Simulation summary

Within ωB97M-V//ωB97X-D3(BJ), gaseous CoCl2Br (name: bromodichlorocobalt) (remark: the triplet is spin-contaminated, so the true gap may differ much) is found to have an electronic energy of the triplet relative to the quintet of 0.46 eV.